Al4BAs5 [#119], in the unit cell of Al4BP5; r2SCANh; calculated direct band gap: 1.526 eV
nevskite (BiSe), under uniaxial strain of -0.75% in the [1-100] direction; CAM-B3LYP; calculated direct band gap: 0.167 eV
In3GaSe4 [#156], [11-20] axis strained by -2.4%, remaining dimensions unchanged; rev-vdW-DF2; calculated direct band gap: 0.296 eV
ZnCdHg4S2Se4 [#8]; r2SCAN0; calculated direct band gap: 1.406 eV
dry ice (CO2), 1.5 GPa; GW (G0W0@PBE); calculated direct band gap: 10.62 eV
SiSn [#82]; PBE0; calculated direct band gap: 1.995 eV
ZrTeFI [#160], in the unit cell of ZrTeHI; HISS; calculated direct band gap: 0.991 eV; hole conductivity effective mass (directional harmonic mean): 0.490 mₑ
Lu2ScAuO6 [P-1], on the lattice of Lu2ScCuO6; MVS; calculated direct band gap: 2.765 eV
C17H15NO4 [#1], biaxial ε_∥ = -2%, (001) plane; B3LYP; calculated direct band gap: 3.708 eV
BaAl2PbO6 [#148]; HLE16; calculated direct band gap: 3.372 eV
As4Te5 [P21/m], at 2 GPa; DFT-LDA; calculated direct band gap: 0.584 eV
LiTaO3 [R-3c], +4.5% shear strain between [0001] and [1-100]; GGA-PBEsol; calculated direct band gap: 3.246 eV [experimental value: unstrained LiTaO3 (R3c): smallest direct gap = 4.9 eV (298 K)]
15R-SiC, under uniaxial strain of +1.6% in the [1-100] direction; HSE06 hybrid DFT; calculated direct band gap: 4.238 eV [experimental value: unstrained SiC (3C, F-43m): smallest direct gap = 6.0 eV (298 K)]
SrMgO4 [#5], under biaxial strain of +1.5% in the (100) plane, other dimensions fixed; HSE06 hybrid DFT; calculated direct band gap: 5.218 eV; hole conductivity effective mass (directional harmonic mean): 1.894 mₑ; median photon energy of the optical transitions: 12.23 eV; ΔE vs. the undeformed cell: 3.498 meV atom⁻¹; mean in-plane stress σ_∥ (positive = tensile): 3.424 GPa
InGa6As7 [#146], in the unit cell of InGa6P7; GGA-PBEsol; calculated direct band gap: 1.121 eV
Cs3Rb2CuSbP [R3m]; r2SCAN meta-GGA; calculated direct band gap: 1.643 eV